formula & space group & system & method & remark & result \\
\hline
Pd$_3$K$_2$Te$_4$ & Fmmm & - & PBEsol+DMFT & - & largest lasting moment of a d shell in the paramagnet 0.015 μB; largest instantaneous moment of a d shell 0.711 μB \\
BaLa2Zn3 & P4/mmm & (101) surface, 14.3 Å film & HSE06 & - & work function 2.69 eV \\
PdFe$_3$Ti$_4$ & P4/mmm & neutral palladium monovacancy (V$_{Pd}$), supercell size: 32 atoms, reference: pure elements & r2SCAN+rVV10 & doubtful: it includes the strain energy of another functional's geometry & formation energy 2.28 eV \\
SnIrHf & F$\bar{4}$3m & (110) surface, 6.7 Å thick film & r²SCAN & - & surface energy 1.74 J/m2 \\
Co$_2$HfSc & P4/mmm & (110) surface, 6.6 Å thick film & GGA-PBEsol & doubtful & density of states within about 0.2 eV of the Fermi level 0.761 states/eV per atom \\
ZnAgGd$_2$ & P4/mmm & - & r²SCAN & - & density of states within about 0.2 eV of the Fermi level 0.726 states/eV per atom; mean Fermi velocity 3.525 10⁵ m/s; spin polarisation near the Fermi level 16.94 %; largest spin moment on one atom 7.304 μB \\
GaAg$_2$Ca & R$\bar{3}$m & (10$\bar{1}$0) surface, 3.9 Å thick film & r²SCAN & - & calculated band gap 0.00 eV \\
Fe$_4$HfGe$_2$ & P4$_2$/mnm & (100) surface, 6.9 Å thick film & r2SCAN+rVV10 & - & density of states within about 0.2 eV of the Fermi level 0.459 states/eV per atom; spin polarisation near the Fermi level -38.43 %; largest spin moment on one atom 2.974 μB \\
CuZr$_2$Si$_4$ & Cmcm & (001) surface, 5.5 Å thick film & EV93 & - & density of states within about 0.2 eV of the Fermi level 0.557 states/eV per atom \\
La5RuSn2 & Pbam & (010) surface, 12.5 Å film & r²SCAN & - & mean distance to the nearest neighbour 2.977 Å; distance between the film's outermost nuclei 11.02 Å; shortest distance between two atoms 2.582 Å \\
AgMgBa & P4/nmm & neutral silver monovacancy (V$_{Ag}$), 24-atom supercell & r²SCAN & - & mean outward shift of the defect site's first shell of neighbours 0.013 Å; largest shift of a host atom 0.093 Å \\
Ti$_3$Cu$_2$O$_8$ & C2/m & antimony dopant on a titanium site (Sb$_{Ti}$) (site 1 of 2), 1/6 substitution & EV93 & not the ground state; doubtful & calculated widest gap near the Fermi level 0.699 eV \\
Cr$_4$MoHf & F$\bar{4}$3m & sodium dopant on a hafnium site (Na$_{Hf}$), 1/4 substitution & optB86b-vdW & - & density of states within about 0.4 eV of the Fermi level 0.865 states/eV per atom \\
ZnYMgCa & F$\bar{4}$3m & - & r2SCAN+SOC & - & density of states within about 0.2 eV of the Fermi level 0.631 states/eV per atom; mean Fermi velocity 5.010 10⁵ m/s \\
Sn$_4$AgPt$_2$ & R$\bar{3}$m & aluminum dopant on a tin site (Al$_{Sn}$) (4-fold site), 1/16 substitution & GGA-PBEsol & - & substitution energy -0.54 eV \\
Ba4Se2IBr & P2/m & S substituting for Se (site 2 of 2), 1 in 8 & r2SCAN+D3(BJ)-ATM & - & density of states within about 0.4 eV of the Fermi level 0.430 states/eV per atom \\
HgPF$_6$Br & P1 & 2D sheet, 2L & r2SCAN+D3(BJ) & doubtful & electron affinity 9.69 eV \\
AgYS$_2$ & P$\bar{4}$2$_1$m & (001) surface, 16.3 Å thick film & r²SCAN & - & surface energy 0.64 J/m2 \\
Y2Pd5PtSi & Cm & - & GGA-PBEsol & - & density of states within about 0.4 eV of the Fermi level 0.331 states/eV per atom \\
Hf$_3$N & P6$_3$22 & - & rMS-RPBEl & - & density of states within about 0.4 eV of the Fermi level 0.513 states/eV per atom \\
HfMnAs$_2$O$_8$ & I$\bar{4}$m2 & neutral arsenic monovacancy (V$_{As}$) (site 1 of 2), 36-atom supercell & HSE06 & not the ground state & calculated widest gap near the Fermi level 1.431 eV; calculated gap between filled and empty levels 0.000 eV; net spin moment of the cell 10 μB; largest spin moment on one atom 4.021 μB \\
Ga$_2$In$_3$P$_2$As$_3$ & Cm & (010) surface, 4.1 Å thick film & HSE06 & - & ionization energy 5.70 eV \\
Zn4P6N12O & I-43m & In substituting for Zn, 1 in 8 & LDA & - & net spin moment of the cell 0.999 μB; largest spin moment on one atom 0.246 μB \\
Pd$_2$LaBaAs$_2$ & P$\bar{3}$m1 & neutral palladium monovacancy (V$_{Pd}$), 24-atom supercell & r2SCAN+SOC & - & density of states within about 0.4 eV of the Fermi level 0.328 states/eV per atom \\